Simulation summary

When bastnäsite (CeCO3F) is calculated with r2SCAN+U, the magnetization is 0.16 T.

We ran r²SCAN on Nb2CoPt5 (Amm2) and found that its bulk modulus K is 255 GPa.

We ran r²SCAN on Be2ZnSe3 (Cc) and found that its n(Zn 3d) per atom summed over filled states is 10, its centroid of the occupied Zn 3d PDOS (E_VBM = 0) is -6.38 eV, its n(Se 4p) per atom summed over filled states is 4.6 and its centroid of the occupied Se 4p PDOS (E_VBM = 0) is -2.67 eV.

We ran r2SCAN+U+rVV10 on MoCs3Br7 (Cm) and found that its volume is 38.8 Å^3/atom.

We ran r2SCAN+rVV10 on C16H20CaO12P2 (P-1) and found that its energy separation between the two highest valence bands is 0.00 eV.

When Al2Gd6GeS14 (P3) is calculated with r²SCAN, the average Bader volume per Gd atom is 16.6 Å3, the average Bader volume per Al atom is 4.8 Å3, the average Bader volume per Ge atom is 11.9 Å3 and the average Bader volume per S atom is 26.8 Å3.

We ran r²SCAN on ZrTaNb (Imma) and found that its formation energy from the elements is 0.07 eV per atom.

We ran r²SCAN on Ir2Rh2Ni3 (C2/m) and found that its bulk modulus K is 266 GPa.

We ran r²SCAN on Ni3MgLa2Sb4 (P-4m2) and found that its DOS(E_F) (with SOC) is 0.35 per eV per atom.

When CoNbTi2 (P4/mmm) is calculated with r²SCAN, the C11 is 258 GPa, the C12 is 76.6 GPa, the C13 is 133 GPa, the C33 is 156 GPa, the C44 is 76.1 GPa and the C66 is 31.3 GPa.

When Y8CuIn3 (P63mc) is calculated with r²SCAN, the calculated E_g is 0.00 eV.

We ran r2SCAN+rVV10 on Pd2BaSb2 (I4/mmm) and found that its unscreened free-electron (Drude) plasma energy is 4.02 eV, its minimum unscreened ħω_p over polarizations is 3.04 eV, its lowest plasmon excitation energy is 11.88 eV, its total solar absorptance of an opaque surface is 48 %, its visible light transmittance of a 10 nm film is 40 % and its width of the energy range where the principal components of Re ε differ in sign is 0.00 eV.

We ran HSE06 on rock-salt CrN (Fm-3m) and found that its calculated minimum direct energy gap is 1.87 eV.

We ran HSE06 on Hg2KCs3F9 (P-3m1) and found that its calculated E_g is 0.00 eV.

We ran r²SCAN on MgYLa2 (I4/mmm) and found that its volume is 33.8 Å^3/atom.

When Mg3IrPd2 (P4/mmm) is calculated with r²SCAN, the DOS(E_F) (with SOC) is 0.30 per eV per atom.

We ran r2SCAN+rVV10 on GaInTl2Br4 (P2/m) and found that its energy separation between the two highest valence bands is 0.56 eV.

When Ti3Ni2Ga4 (C2/m) is calculated with r²SCAN, the n(Ga 4p) per atom summed over filled states is 2.5 and the occupied Ga 4p band center relative to the Fermi level is -3.45 eV.

We ran r2SCAN shifted to the HSE06 gap+SOC on BiFrF6 (R-3) and found that its refractive index extrapolated to infinite wavelength is 1.55, its ion-clamped dielectric constant is 2.39, its refractive index at 589 nm is 1.57, its optical anisotropy Δn in the long-wavelength limit is 0.004, its Δn at 589 nm is 0.002 and its Abbe number V_d is 40.

When Ni3TiY2Ge4 (P-4m2) is calculated with r²SCAN, the width of the energy range where the principal components of Re ε differ in sign is 0.00 eV and the interband ε_2 averaged over 800–2500 nm is 30.

We ran r2SCAN+rVV10 on TbCeSe2S (Cmcm) and found that its n(S 3p) per atom summed over filled states is 4.6 and its centroid of the occupied S 3p PDOS (E_VBM = 0) is -3.22 eV.

When NbZrSc2O (P4/mmm) is calculated with r²SCAN, the imaginary dielectric function ε_2 (interband only) at 0.5 eV is 80, the imaginary dielectric function ε_2 (interband only) at 0.75 eV is 46, the imaginary dielectric function ε_2 (interband only) at 1 eV is 28, the imaginary dielectric function ε_2 (interband only) at 1.25 eV is 27, the imaginary dielectric function ε_2 (interband only) at 1.5 eV is 26 and the imaginary dielectric function ε_2 (interband only) at 2 eV is 21.

We ran r²SCAN on Ni2MoWP4 (P-6m2) and found that its λ at the reflectance dip is 740 nm and its reflectivity at the dip is 46 %.

When C18H16Cl2N2O10 (P-1) is calculated with HSE06, the calculated E_g is 2.81 eV.

When C10H24Br6Ga2P2 (P-1) is calculated with r2SCAN+rVV10, the energy above the convex hull is 3 meV per atom, the cohesive energy is 3.88 eV per atom and the density is 2.44 g/cm^3.

We ran r2SCAN+rVV10 on AgSrTe2 (I4/mmm) and found that its n(Ag 4d) per atom summed over filled states is 9.9, its occupied Ag 4d band center relative to the Fermi level is -5.71 eV, its n(Te 5s) per atom summed over filled states is 1.9, its occupied Te 5s band center relative to the Fermi level is -12.18 eV, its n(Te 5p) per atom summed over filled states is 4.8 and its occupied Te 5p band center relative to the Fermi level is -3.69 eV.

When Rh12NiFe3 (P4/mmm) is calculated with r²SCAN, the ρ × λ (worst axis) is 13.0 ×10⁻¹⁶ Ω m² and the transport spin polarization is 12 %.

When MnC2O6 (P21/c) is calculated with HSE06, the largest absolute integrated magnetization in any Mn atomic sphere is 2.69 Bohr magnetons.

When AuAlS2 (Cmme) is calculated with r2SCAN+rVV10, the a-axis hole effective mass is 0.96 m0, the hole eff. mass (c direction) is 1.0 m0 and the m_h* along b is 15 m0.

When PaIBr3 (C2/m) is calculated with r2SCAN+rVV10, the magnetic moment per atom is 0.00 μB/atom.

When PtMg2SrSi (I4mm) is calculated with r²SCAN, the modulus of elasticity in shear is 31.7 GPa, the elastic modulus is 81.7 GPa, the Poisson's ratio ν is 0.29, the density is 5.39 g/cm^3, the bulk modulus is 64.1 GPa and the universal anisotropy index A^U is 0.20.

We ran r²SCAN on La2Pd4AgSn3 (P-4m2) and found that its mean atoms-in-molecules (AIM) charge on La is 1.63 e, its mean atoms-in-molecules (AIM) charge on Pd is -0.85 e, its mean atoms-in-molecules (AIM) charge on Ag is -0.22 e and its mean atoms-in-molecules (AIM) charge on Sn is 0.11 e.